DFT results

r²SCAN+rVV10 gives a random mixed crystal of GexPt1−xTe (x = 0.867) (R3m) a mean atomic volume of 25.5 Å^3/atom.
r2SCAN meta-GGA gives CoFeB(010) surface (Fmmm) (terminated by Fe over 2 B and, on the other side, terminated by 2 Co over Fe) a surface energy averaged over both terminations of 2.84 J/m2 and a tensile surface stress averaged over both faces and all in-plane directions of 2.0 N/m.
HSE06 hybrid DFT gives NiCaH3BP2O10(10-1) surface (C2/c) (terminated by O (out of 3 O) over PO, H, 2 O (out of 3 O) and O, from the bulk band edges) an ionization potential of 10.36 eV.
r²SCAN+rVV10 with HSE06 band edges gives substitutional fluorine on the selenium site in BiAgP2Se6 (R-3) (Wyckoff site 18f, x = 0.0, y = 0.37, z = 0.63, optimal growth conditions for forming this defect) a formation energy with the Fermi level at midgap of 0.96 eV.